formula	case	theory	remark	Hf 4f7/2 binding energy (referenced to the vacuum level of the adsorbate-free surface, calibrated to one measured line) [eV]
amorphous HfO2 with 6.7 OH per nm²	Hf atom (in C7H12HfNO; bonded to N, O and 5 C, and to 2 O of the surface) of the adsorbed product of the step O-Hf(C5H5)(NMe2)2* + H2O → O-Hf(C5H5)(NMe2)(OH)* + HNMe2 (earlier: HfCp(NMe2)3 binds at O-H and loses NMe2 as HNMe2), coverage 0.84 per nm²	HSE06 ΔSCF on r²SCAN+rVV10 geometries	its lab check passed, but had no case like this; one small patch, and a learned potential made the glass; its calibration, in a metal, may not carry over; the product may have lower forms; less sure for a transition metal in a compound	20.36